First-principles data

Formula & Symmetry & Theory & Mean Bader charge on calcium atoms [e] & Mean Bader charge on vanadium atoms [e] & Mean Bader charge on phosphorus atoms [e] & Mean Bader charge on oxygen atoms [e] \\
\hline
CaVP$_{2}$O$_{7}$ & P2$_{1}$/c, no. 14 & r²SCAN+U & 1.66 & 1.61 & 3.89 & -1.58 \\